Ga for Si in plane 4 (site 1, with 2 Ge and 2 Si as neighbours) at a contact of amorphous Ti0.33(Si,Ge)0.67 on Si0.5Ge0.5, sample 3 by r2SCAN (VASP, unrelaxed) → ΔE_seg (bulk reference) 0.0994 eV, electron Schottky barrier shift ΔφBn 0.916 eV